LiBa₂OsN₄ in P2₁/m by r²SCAN -> average volume per atom 17.2 Å³/atom
Mg₂Ni₅GaB₂ in P4/mbm by r²SCAN -> free-carrier plasma frequency 3.85 eV, r.m.s. Fermi speed 3.03 ×10⁵ m/s, ρ_0 × λ 12.3 ×10⁻¹⁶ Ω m², min. plasma freq. 2.90 eV, largest principal plasma frequency 5.25 eV, resistivity scaling figure of merit ρλ for the best axis 7.99 ×10⁻¹⁶ Ω m²
Fr2KMo3F12 in R-3m by r²SCAN+U -> effective density of states for holes at T = 300 K 4e+20 cm^-3, spacing between the uppermost valence band and the next one of like spin 0.25 eV, depth of the opposite-spin valence-band top below the VBM 0.32 eV
Na₂Mg₂P₃O₉N in P2₁3 by HSE -> calculated band gap 7.08 eV
YIr₂Zn₃ in P6/mmm by r²SCAN -> bulk modulus B 149 GPa
Tl₂NbO₃F in I4mm by r²SCAN+rVV10 -> EFG tensor eigenvalue V_zz for Nb 4.90 ×10²¹ V/m², η_Q(Nb) 0.00, magnitude of e²qQ/h at the Nb site 37.9 MHz, maximum niobium nuclear quadrupole resonance (NQR) frequency 6.32 MHz, EFG tensor eigenvalue V_zz for F 3.15 ×10²¹ V/m², η_Q(F) 0.00
dicesium tetrabromocuprate (Cs₂CuBr₄) in P4/mmm by HSE -> calculated band gap 2.29 eV
Pt₅Zn₄In in P4/mmm by r²SCAN -> EFG tensor eigenvalue V_zz for In -6.94 ×10²¹ V/m², η_Q(In) 0.00, magnitude of e²qQ/h at the In site 130 MHz, maximum indium nuclear quadrupole resonance (NQR) frequency 21.6 MHz
CuAlSnSe₄ in I-4 by HSE -> calculated band gap 1.59 eV; vs measured: CuAlSnSe4 (tetragonal): band gap 1.9 eV
Sr3SnSe4 in Pmm2 by r²SCAN+rVV10 -> c-axis hole mass m_h,c 0.17 m0, hole mass along the a-axis 0.26 m0, effective hole mass parallel to b 22 m0
Zr₄ZnGaN₂ in P-6m2 by r²SCAN -> reflectivity (450 nm) 53 %, reflectivity (550 nm) 51 %, reflectivity (633 nm) 52 %, reflectivity (650 nm) 53 %
La₂Zn₄Ge₃Si in P-4m2 by r²SCAN -> C_abs/V of a small sphere in water (400–700 nm) 11 μm²/μm³, C_abs/V of a small sphere in water (700–1350 nm) 4.2 μm²/μm³
BaSiTeO6 in P-31c by r²SCAN -> EFG tensor eigenvalue V_zz for Ba -18.2 ×10²¹ V/m², η_Q(Ba) 0.00, magnitude of e²qQ/h at the Ba site 104 MHz, maximum barium nuclear quadrupole resonance (NQR) frequency 52.0 MHz, EFG tensor eigenvalue V_zz for Si 0.04 ×10²¹ V/m², η_Q(Si) 0.00
Au₂BiSb in R-3m by r²SCAN+rVV10 -> unscreened Drude plasma energy 8.68 eV, minimum unscreened plasma energy over polarizations 8.32 eV, ħω of the lowest plasmon 9.51 eV, −ε′/ε″ (633 nm) 0.88, solar absorptivity of the opaque material 16 %, T_vis of a 10 nm film 13 %
CeCo2Ge2 in I4/mmm by r²SCAN -> free-carrier plasma frequency 3.60 eV, r.m.s. Fermi speed 3.26 ×10⁵ m/s, ρ_0 × λ 15.4 ×10⁻¹⁶ Ω m², min. plasma freq. 3.41 eV, largest principal plasma frequency 3.95 eV, resistivity scaling figure of merit ρλ for the best axis 14.3 ×10⁻¹⁶ Ω m²
La2YbNiPt2Pb3 in Amm2 by r²SCAN -> average volume per atom 23.6 Å³/atom